Calculated properties

With PBE, we obtain for K2PtS2(010) [Immm, No. 71] (film 6.9 angstroms in thickness) a CBM depth below vacuum of 2.48 eV.

With revPBE, we obtain for tetragonal HfO2(100) (film 3.5 angstroms in thickness) a CBM depth below vacuum of 1.85 eV. Experimentally, HfO2 (phase not stated) has an electron affinity of 2.7 eV.